Computed values

[HSE06-D3(BJ)//r2SCAN+rVV10] β-Si3N4(0001) with 6.0 NH2 and 6.0 NH per nm², reaction N-H* + HfCl4 → N-HfCl3* + HCl (first ligand exchange), 1.50 nm² cell (remark: r2SCAN+rVV10 missed its lab check on barriers; a lower path may exist): transition-state energy relative to the separated reactants = -0.65 eV, Ea,rev (from an intermediate) = 0.78 eV
[RPBE on rescaled r2SCAN geometries] WSi2 [I4/mmm], free-standing [001] NW (diameter 0.44 nm), 9-atom W3Si6 repeat unit, axial transport at 300 K (remark: not checked against measurements; partly reconstructed from the ideal cut): G_ball = 1.52 G₀, specific ballistic conductance Gb/A = 0.744 ×10¹⁵ S/m², ballistic conductance per unit area relative to bulk = 5.22, conductivity ratio σ/σ_bulk assuming equal, constant relaxation times = 4.38, majority-spin ballistic conductance fraction G_maj/(G_maj + G_min) = 33 %
[r2SCAN meta-GGA] diamond cubic Si [Fd-3m], defect pair of a substitutional Au impurity and a F interstitial defect, charge 0, C1 symmetry, local vibrational mode: the only one found about its light atoms, mainly a stretch of Si-F (remark: the ground state's spin is unsure; further local modes may be missing): ω_harm = 826 1/cm, ω_harm (64-site cell, 1 k-point) = 813 1/cm, harmonic wavenumber for ²⁸Si → ³⁰Si substitution at a site 1.61 Å from the F atom of the defect = 816 1/cm
[RPBE-D3//r2SCAN+rVV10] atomic H adsorbed on Ge(111), with one H on each top Ge atom, 0.80 adsorbates per nm² (remark: not checked against measurements; at best metastable, as a reacted form is lower in r2SCAN+rVV10; a bond of the surface opens): adsorbate binding energy Eb (more negative = stronger binding) = -0.84 eV, adsorption energy per half H2 molecule consumed, free H2 as reference = 1.45 eV
[DD-r2SCAN] 4H-SiC, B incorporated on the C sublattice, lowest-energy structure taken separately for each charge (remark: not checked against measurements): relaxation volume ΔV_rel of the +1 charge state, Fermi energy at the valence band edge = 4.7 Å3, relaxation volume for q = +1, EF at the CBM = 5.2 Å3, biaxial strain coefficient of the formation energy ((001) plane, tensile strain positive) in charge state +1, Fermi energy at the valence-band maximum = -83 meV/%, rate of change of formation energy with axial tensile strain, stress applied along [100] only, charge +1, electron chemical potential at the valence band maximum = -33 meV/%
[HSE06 on r2SCAN geometries] a-In–Ga–Zn–O with cation ratio In:Ga:Zn = 2:1:1, O atom (bonded to 2 In, 1 Ga and 1 Zn; 3.42 Å from the defect) at an O vacancy holding one H (charge -1; as H on metal; the missing O was bonded to 2 In and 2 Zn; nearest metals Zn at 1.5 Å, In at 2.1 Å, In at 2.2 Å, Zn at 2.4 Å and In at 3.4 Å) (remark: such values missed their lab check; a learned potential made the glass; it may ionize in a larger cell; metals trap two of the electrons, and in HSE06 such forms are almost never as stable as charge +1): ¹⁷O C_Q = -3.86 MHz
[rev-vdW-DF2] CCO on the (321) surface of molybdenum: minimum bond length from adsorbed-species carbon to surface molybdenum = 2.11 Å, minimum bond length from adsorbed-species oxygen to surface molybdenum = 2.08 Å, C–C bond length in the adsorbate = 1.40 Å, intramolecular C–O bond length of the adsorbed species = 1.37 Å
[DFT (PBEsol)] 8-formula-unit perovskite SrHfO3 cell containing 1 Ga and 1 Nb in place of Hf atoms, lowest-energy configuration found, zero stress, space group P-1, pseudocubic axes with a ≤ b ≤ c (remark: the same calculation in PBEsol on the r2SCAN+rVV10 structure missed its lab check): ion-clamped dielectric constant in the a direction = 4.57, bb component of the electronic dielectric tensor = 4.58, cc component of the high-frequency dielectric tensor ε∞ = 4.55
[harmonic transition-state theory on optB88-vdW//rev-vdW-DF2] the reaction Rh(CH3C(O)CHC(CH2)O)(CO)2* → Rh(CO)2* + CH3C(O)CHC(CH2)O* on Rh(111) (remark: the same calculation in rev-vdW-DF2 missed its lab check on barriers; DFT didn't follow the whole path): base-10 logarithm of the forward reaction rate constant in s⁻¹ at 200 °C = 3.3, base-10 logarithm of the forward reaction rate constant in s⁻¹ at 300 °C = 5.2, base-10 logarithm of the forward reaction rate constant in s⁻¹ at 400 °C = 6.5, log10 of the reverse rate constant in s⁻¹ at 300 °C, per site at unit coverages = 9.1
[r2SCAN-D4/SMD//B3LYP-D4] H3O⁺-mediated Si–C bond hydrolysis in SiF3–CH3 (low-k SiCOH cluster model) in aqueous solution, plus 3 explicit H2O, etchant conc. 1 M, proceeding associatively (remark: this method missed its lab check; probably too high, as the hydronium must stay beside the bond): reactant-complex free energy at 25 °C, referenced to the free reactants = 35.9 kJ/mol, activation free energy ΔG‡ from the isolated reactants to TS1 at 25 °C (H transfer with formation of the Si-O bond) = 98.3 kJ/mol, ΔG(INT1, adduct) at 25 °C relative to separated reactants = 75.6 kJ/mol, ΔG‡ of TS2 (Si–O bond making with H transfer, 25 °C) measured from the separated reactants = 125.1 kJ/mol, relative free energy at 25 °C of the adduct formed as the second intermediate, with the sum of the isolated reactants set to zero = 99.3 kJ/mol, G_rel of the 3rd intermediate (adduct, T = 25 °C, zero at isolated reactants) = 62.8 kJ/mol
[harmonic transition-state theory on optB88-vdW//rev-vdW-DF2] reaction CH3CH(CH3)CH3(a) → CH3CH(CH2)CH3(a) + H(a) on Al-terminated γ-TiAl(110) (remark: the same calculation in rev-vdW-DF2 missed its lab check on barriers; a lower minimum than the products' lies just after the saddle): log10 of the reverse rate constant in s⁻¹ at 300 °C, per site at unit coverages = 1.1
[r2SCAN with HSE06 band edges] anatase TiO2 [I41/amd], Sb on Ti's site, with the pure elements as reservoirs (remark: not checked against measurements): formation energy with the Fermi level at midgap = 4.66 eV, favoured charge state with the Fermi energy at the middle of the band gap = 1 e
[B3LYP-D4/C-PCM] the second transition state in the aqueous oxidation of the Si-Si bond of Si(SiH3)(OH)2-SiH3 (a cluster model of silicon) by H2O2 with F⁻, 3 further explicit waters, etchant at 1 mol/L, its parts already together, multistep oxidation; at this point: Si-O forms, Si-Si breaks, O-O breaks and 2 H transfers: r(Si–Si_leaving) = 2.483 Å, imaginary frequency magnitude = 340 1/cm
[rev-vdW-DF2] acac* → CH3C(O)CHC(CH2)O* + H* on the Co(0001) surface, acac: acetylacetonate: C-H separation at the saddle point for the dissociating bond = 1.54 Å, magnitude of the imaginary vibrational wavenumber at the saddle point, slab kept rigid = 992 1/cm, net QTAIM charge on the adsorbate in the transition state = -1.22 e, change in forward activation energy on including zero-point energy = -0.16 eV
[scalar-relativistic CCSD(T)] Ne–Ta pair (neutral atoms, isolated), lowest electronic state found, relative to the separated-atom limit (remark: not checked against measurements; lacks spin-orbit coupling, which matters here): interaction energy at a separation of 0.8 Å = 192.8 eV, interaction energy at a separation of 0.9 Å = 119.2 eV, interaction energy at a separation of 1 Å = 76.18 eV, interaction energy at a separation of 1.1 Å = 49.38 eV, interaction energy at a separation of 1.2 Å = 32.16 eV, interaction energy at a separation of 1.3 Å = 21.07 eV
[r2SCAN + Kubo-Greenwood on PBEsol geometries] WC [P-6m2], randomly distributed W vacancies, W-site fraction 24%, overall site fraction 11.8/100, no phonons, direction-averaged (remark: not checked against measurements; some light atoms bonded to each other; not fully relaxed): electrical resistivity in the T → 0 limit = 291 μΩ cm, concentration-normalised residual resistivity of the defects = 25 μΩ cm per % of sites
[transition-state theory on optB88-vdW//r2SCAN+rVV10] bare Ru(0001), diethyl disulfide adsorbed, 1.01 nm² cell, gas at 10 Pa (remark: not checked against measurements): log10 of the equilibrium fractional coverage by the intact molecule at 250 °C, ignoring reactions = -5.3
[LC-ωPBE-D3(BJ)/SMD//B3LYP-D4] aqueous cleavage of the Si-O bond of SiF-O at a corner of the cage Si4O6, whose other corners bear H (a cluster model of SiO2) by HF with H3O⁺, 3 extra explicit H2O, [preassociated etchant] = 1 M, associative mechanism (remark: this method missed its lab check; in ωB97M-V/SMD it lies below a neighboring minimum, so is no barrier from that side): G_rel of transition state 2 (H transfer and Si–O bond rupture, 25 °C, zero at the isolated reactants) = 23.5 kJ/mol
[binary-encounter-Bethe (BEB) theory on Hartree-Fock orbitals with an ωB97M-V threshold] gaseous Ta(OEt)2, name: diethoxotantalum (remark: not checked against measurements; Hartree-Fock's electronic state may differ from DFT's; a ground state's spin is unsure): Maxwell-averaged electron ionisation rate coefficient ⟨σv⟩ at Te = 2 eV = 1.3e-15 m³/s, Maxwell-averaged electron ionisation rate coefficient ⟨σv⟩ at Te = 3 eV = 6.8e-15 m³/s, Maxwell-averaged electron ionisation rate coefficient ⟨σv⟩ at Te = 5 eV = 3.2e-14 m³/s, Maxwell-averaged electron ionisation rate coefficient ⟨σv⟩ at Te = 10 eV = 1.4e-13 m³/s
[r2SCAN meta-GGA] diamond-structure Ge (Fd-3m) in which Ga replaces 1.85% of the atoms (N_Ga = 8.1×10²⁰ cm⁻³), non-SOC calculation, ordered array of neutral impurities, host at its undoped r2SCAN lattice constants, conduction band edge defined at L (remark: the same calculation in HSE06 missed its lab check; the band edge that is followed isn't the host's outermost in this method): calculated carrier-induced bandgap shift at matched hole density (undoped host, uniform neutralising background) = 0.009 eV
[RPBE//rev-vdW-DF2] reaction Ir(MeCp)(chd)(g) + 15/2 H2(g) → Ir(s) + C6H6(g) + 6 CH4(g), chd: 1,3-cyclohexadiene (remark: this method missed its lab check, putting depositions too far uphill): reaction energy without zero-point or thermal corrections = -8.02 eV, thermodynamic driving force as ΔG of reaction at 200 °C, each gas at 1 bar = -6.57 eV, thermodynamic driving force as ΔG of reaction at 300 °C, each gas at 1 bar = -6.49 eV, thermodynamic driving force as ΔG of reaction at 400 °C, each gas at 1 bar = -6.38 eV
[PBE0-D3(BJ)//ωB97X-D3(BJ)] gas-phase dissociative ionization e⁻ + BMe(NMe3) → B(NMe3) + CH3⁺ + 2 e⁻ (remark: not checked against measurements): thermochemical threshold Eth(0 K) = 13.46 eV
[r2SCAN on HSE06 geometries] β-Ga2O3 [C2/m], C on O's site next to F on O's site, charge 0, spin 1/2, on the O site with 3 Ga at a mean 1.91 Å and the O site with 3 Ga at a mean 1.87 Å, about C1 symmetry (remark: this charge is never the stable one): spin population summed over all C atoms = 0.82 electrons, spin population summed over all F atoms = 0.00 electrons, spin population summed over all Ga atoms = 0.02 electrons, spin population summed over all O atoms = 0.15 electrons
[PBE0-D3(BJ)/SMD//B3LYP-D4] Ge-H bond scission by HF in Ge(GeH3)2(OH)-H (a Ge model cluster) in water, microsolvated by 3 additional H2O, c(etchant) = 1 mol/L, direct path without an adduct (remark: this method missed its lab check; ωB97M-V's barriers for Ge and SiGe are far above those from measured etch rates): Gibbs free energy barrier at 25 °C (largest rise from the reactants or any preceding minimum) = 117.2 kJ/mol, log10 of the reaction rate per bond in 1/s from the Eyring equation at 25 °C with 1 M etchant = -7.7
[r2SCAN meta-GGA] amorphous In-Ga-Zn oxide (In:Ga:Zn = 4:2:3), O atom (bonded to 2 In, 1 Ga and 1 Zn; 2.81 Å from the defect) at interstitial H (charge -1; as a hydroxyl; nearest metals Zn at 2.7 Å, Ga at 2.7 Å, Zn at 2.7 Å, In at 2.8 Å and In at 3.0 Å) (remark: such values missed their lab check; a learned potential made the glass; metals trap two of the electrons, and in HSE06 such forms are almost never as stable as charge +1; includes a lasting rearrangement of the glass): ¹⁷O C_Q = 2.49 MHz, ηQ = 0.86
[RPBE//rev-vdW-DF2] CO on the Co/Si-terminated (110) surface of CoSi2 (remark: the same calculation in rev-vdW-DF2 missed its lab check): adsorption energy ΔE_ads (exothermic negative) = -1.39 eV, formation energy taking CH4(g), H2O(g) and H2(g) as reference states = 1.33 eV
[DFT (PBEsol)] O at the fcc Cu Σ9 (221)[1-10] symmetric tilt GB, one impurity atom per 0.77 nm² (remark: only its sign in r2SCAN was checked against measurements): Rice-Wang strengthening energy per solute atom (positive = strengthening, negative = embrittling), solute in its most stable site on either fracture surface = -1.30 eV
[HSE06 + Boltzmann transport with a constant mean free path] Ga8CoY2 [P4/mmm], r2SCAN-relaxed structure (remark: the same calculation in r2SCAN missed its lab check; so anisotropic that a polycrystal's value can lie far from the mean): ordinary Hall effect (OHE) coefficient in a weak a-axis magnetic field at 295 K (negative for electrons) = -3.27 ×10⁻¹⁰ m³/C, ordinary part of the weak-field Hall coefficient at 295 K for H//c (RH < 0 if electron-like) = -2.96 ×10⁻¹⁰ m³/C, ordinary RH at 295 K (low-field limit, directional average, negative if electron-like) = -3.17 ×10⁻¹⁰ m³/C
[r2SCAN+rVV10] chlorinated (-111) facet of m-HfO2 carrying 9.2 Cl per square nanometre, reaction Hf(C2H5)* + 3 Cl* → Hf vacancy + HfCl3(C2H5)(g) at a top Hf atom (originally bonded to 4 O and 3 Cl), in-plane supercell area: 1.31 nm2 (remark: not checked against measurements; includes the strain of a crowded layer; may include a rearrangement of the surface): etch product desorption energy = 1.68 eV
[scalar-relativistic r2SCAN] Mg–Cl pair (neutral atoms, isolated), lowest-energy state found, classical scattering from the repulsive branch, as a function of c.m. collision energy (remark: not checked against measurements): σMT(E = 100 eV) = 2.86 Å², σMT(E = 300 eV) = 1.49 Å², σMT(E = 1000 eV) = 0.686 Å², σMT(E = 3000 eV) = 0.275 Å²
[rev-vdW-DF2] dissociation of adsorbed CH into C and H adatoms on the Si-terminated TaSi2(10-12) surface (remark: the surface itself rearranges): C-H separation at the saddle point for the dissociating bond = 1.69 Å, magnitude of the imaginary vibrational wavenumber at the saddle point, slab kept rigid = 1102 1/cm, net QTAIM charge on the adsorbate in the transition state = -1.69 e, change in forward activation energy on including zero-point energy = -0.15 eV
[DFT (PBEsol)] Cl substituting for Mo at the metastable form of the coincidence interface of tetragonal MoSi2(110) with O-terminated α-quartz SiO2(0001), one solute atom per 1.59 nm², matched at 9:7 surface cells, rotated by 19°, SiO2 strained by 4.4% and 4% (remark: the same calculation in r2SCAN missed its lab check; an idealized interface, with no sites tried inside the SiO2; the partner has distorted; the clean interface may be only metastable; a lower, rearranged form isn't counted; the conductor would break within itself first; the fracture surfaces are metastable; the bare oxygen-rich face may have a lower form): Rice-Wang ΔW_sep per solute, solute retained on the cleaved MoSi2 surface (< 0 embrittling) = -1.16 eV